Computed values

[LDA] Ba2CdZnO2S2 (P3m1, #156): effective mass of electrons = 0.25 m₀
[PET-OMat-S (machine-learned potential)] BaMoS4 (I41/a, #88), +0.8% (001) biaxial strain: strain-induced change in total energy = 0.458 meV per atom, average of the two in-plane principal stresses (tension taken as positive) = 0.305 GPa
[EAM (force field)] Co3Pt2Cu2 (C2/m): mean atomic volume = 12.0 A^3/atom
[GGA-PBEsol] PbGe2SSe2 (P3m1) (remark: without LO-TO splitting): highest phonon wavenumber at q = 0 (without LO–TO splitting) = 235 cm-1
[LDA] Zr2Fe2GeSb (I-42d), spins alternating (001) planes: calculated bandgap energy = 0.00 eV
[PET-OMat-S (machine-learned potential)] PAsTe3 (P21/m): lowest zone-centre optic mode frequency (negative when imaginary) = -40.75 cm-1
[HSE] Cd2Hg2STe3 (P3m1, #156): enthalpy of formation = -0.41 eV/atom
[SevenNet-l3i5 (machine-learned potential)] LaLuCu2O4 (P-3m1, #164): mean atomic volume = 16.5 A^3/atom